Computed values

We ran transition-state theory on rev-vdW-DF2//r2SCAN+rVV10 on the reaction O-H* + ZnEt2 → O-ZnEt* + C2H6 (first ligand exchange) on hydroxylated monoclinic HfO2(-111), with 2.3 terminal OH and 2.3 bridging OH per nm² (1.31 nm² cell) (remark: r2SCAN+rVV10 missed its lab check on barriers; a higher saddle may lie on the way) and found that its log10 of the rate constant of crossing the barrier in s⁻¹ (from the adsorbed state, 100 °C) is 3.0, its log10 of the rate constant of crossing the barrier in s⁻¹ (from the adsorbed state, 200 °C) is 5.1, its log10 of the rate constant of crossing the barrier in s⁻¹ (from the adsorbed state, 300 °C) is 6.6 and its log10 of the rate constant of crossing the barrier in s⁻¹ (from the adsorbed state, 400 °C) is 7.5.

We ran transition-state theory on rev-vdW-DF2//r2SCAN+rVV10 on the reaction CH3* + H* → CH4(g) (recombinative desorption) at neighbouring atoms of two dimers in one row (Si-CH3 and Si-H) on otherwise bare Si(001)-(2×1) (2.36 nm² cell) (remark: r2SCAN+rVV10 missed its lab check on barriers) and found that its log10 of the rate constant of crossing the barrier in s⁻¹ (400 °C) is -5.0, its log10 of the rate constant of crossing the barrier in s⁻¹ (600 °C) is -0.8, its log10 of the rate constant of crossing the barrier in s⁻¹ (800 °C) is 1.8 and its log10 of the rate constant of crossing the barrier in s⁻¹ (1000 °C) is 3.6.

We ran transition-state theory on ωB97M-V//r2SCAN+rVV10 on the reaction O-AlEt2* + H2O + H2O → O-AlEt(OH)* + C2H6 + H2O (co-reactant's ligand exchange; following O-H* + AlEt3 → O-AlEt2* + C2H6; the grafted Al is bonded to one O and one OH of the surface) on hydroxylated (101) surface of α-cristobalite SiO2, 4.9 OH nm⁻², all single silanols (1.63 nm² cell) (remark: r2SCAN+rVV10 missed its lab check on barriers) and found that its log10 of the rate constant of crossing the barrier in s⁻¹ (from the adsorbed state, 100 °C) is 2.0, its log10 of the rate constant of crossing the barrier in s⁻¹ (from the adsorbed state, 200 °C) is 4.1, its log10 of the rate constant of crossing the barrier in s⁻¹ (from the adsorbed state, 300 °C) is 5.4 and its log10 of the rate constant of crossing the barrier in s⁻¹ (from the adsorbed state, 400 °C) is 6.4.

We ran transition-state theory on HSE06-D3(BJ)//r2SCAN+rVV10 on the reaction SiH2Cl2(g) → SiHCl2* + H* (dissociative adsorption) at the two atoms of one dimer (bare Ge and bare Ge) on clean Si0.5Ge0.5(001)-(2×1) surface of a layer commensurate with the silicon lattice (−2.0% in-plane strain) (2.36 nm² cell) (remark: r2SCAN+rVV10 missed its lab check on barriers; one random arrangement of the alloy) and found that its log10 of the rate constant of crossing the barrier in s⁻¹ (from the adsorbed state, 800 °C) is 9.1 and its log10 of the rate constant of crossing the barrier in s⁻¹ (from the adsorbed state, 1000 °C) is 9.5.

When the reaction N-H* + MgCp2 → N-Mg(C5H5)* + CpH (first ligand exchange) on β-Si3N4(0001) terminated with 6.0 NH2 and 6.0 NH groups per nm² (1.50 nm² cell) is calculated with transition-state theory on ωB97M-V//r2SCAN+rVV10 (remark: r2SCAN+rVV10 missed its lab check on barriers; a higher saddle may lie on the way), the log10 of the rate constant of crossing the barrier in s⁻¹ (from the adsorbed state, 100 °C) is -6.6, the log10 of the rate constant of crossing the barrier in s⁻¹ (from the adsorbed state, 200 °C) is -2.5, the log10 of the rate constant of crossing the barrier in s⁻¹ (from the adsorbed state, 300 °C) is 0.1 and the log10 of the rate constant of crossing the barrier in s⁻¹ (from the adsorbed state, 400 °C) is 1.9.

We ran transition-state theory on RPBE//r2SCAN+rVV10 on the reaction O-ZnEt* + H2O → O-Zn(OH)* + C2H6 (co-reactant's ligand exchange; following O-H* + ZnEt2 → O-ZnEt* + C2H6; the grafted Zn is bonded to one O and one OH of the surface) on hydroxylated wurtzite ZnO(0001), with 5.6 bridging OH per nm² (1.08 nm² cell) (remark: r2SCAN+rVV10 missed its lab check on barriers; the barrier may be largely the molecule's release from another site; the polar slab has an unscreened field) and found that its log10 of the rate constant of crossing the barrier in s⁻¹ (from the adsorbed state, 400 °C) is 3.7.

We ran transition-state theory on HSE06-D3(BJ)//r2SCAN+rVV10 with a ωB97M-V cluster correction on the reaction Cl* + H* → HCl(g) (recombinative desorption) at the two atoms of one dimer (Ge-Cl and Ge-H) on otherwise H-covered germanium(001)-2×1, strained by −1.5% in-plane (2.48 nm² cell) (remark: r2SCAN+rVV10 missed its lab check on barriers; the products lie above the transition state) and found that its log10 of the rate constant of crossing the barrier in s⁻¹ (300 °C) is -3.5, its log10 of the rate constant of crossing the barrier in s⁻¹ (400 °C) is -1.0 and its log10 of the rate constant of crossing the barrier in s⁻¹ (500 °C) is 0.9.

When the reaction Ga (adatom) + Al (top layer) → Ga (top layer) + Al (adatom) (an adatom's exchange into the top layer) on AlAs(110) clean surface (1.36 nm² cell) is calculated with transition-state theory on RPBE//r2SCAN+rVV10 (remark: not checked against measurements), the log10 of the rate constant of crossing the barrier in s⁻¹ (400 °C) is 2.5, the log10 of the rate constant of crossing the barrier in s⁻¹ (550 °C) is 4.4 and the log10 of the rate constant of crossing the barrier in s⁻¹ (700 °C) is 5.6.

We ran transition-state theory on RPBE//r2SCAN+rVV10 on the reaction Cl* + SiMe3* → SiMe3Cl (ligand's removal by a reducing agent's fragment; following SiMe3Cl → SiMe3* + Cl*; the grafted Si is bonded to three W of the surface) on W(110) clean surface (1.13 nm² cell) (remark: not checked against measurements; a higher saddle may lie on the way; the products lie above the transition state) and found that its log10 of the rate constant of crossing the barrier in s⁻¹ (100 °C) is -8.6, its log10 of the rate constant of crossing the barrier in s⁻¹ (200 °C) is -3.7, its log10 of the rate constant of crossing the barrier in s⁻¹ (300 °C) is -0.6 and its log10 of the rate constant of crossing the barrier in s⁻¹ (400 °C) is 1.7.

When the reaction CH3* + H* → CH4(g) (recombinative desorption) at two bonded surface atoms (Ga-CH3 and N-H) on −3.0% in-plane-strained GaN(10-10) with no spectator adsorbates (1.24 nm² cell) is calculated with transition-state theory on ωB97M-V//r2SCAN+rVV10 (remark: r2SCAN+rVV10 missed its lab check on barriers), the log10 of the rate constant of crossing the barrier in s⁻¹ (700 °C) is -0.1, the log10 of the rate constant of crossing the barrier in s⁻¹ (900 °C) is 2.2 and the log10 of the rate constant of crossing the barrier in s⁻¹ (1100 °C) is 3.8.

We ran transition-state theory on r2SCAN+rVV10 on the reaction NH3(g) → NH2* + H* (dissociative adsorption; NH2 goes to the Ga atom and H to the N atom) at two bonded surface atoms (bare Ga and bare N) on clean Al0.25Ga0.75N(10-10) (1.29 nm² cell) (remark: this method missed its lab check on barriers; one random arrangement of the alloy; the adsorbed state is at another site) and found that its log10 of the rate constant of crossing the barrier in s⁻¹ (from the adsorbed state, 700 °C) is 7.8, its log10 of the rate constant of crossing the barrier in s⁻¹ (from the adsorbed state, 900 °C) is 8.7 and its log10 of the rate constant of crossing the barrier in s⁻¹ (from the adsorbed state, 1100 °C) is 9.4.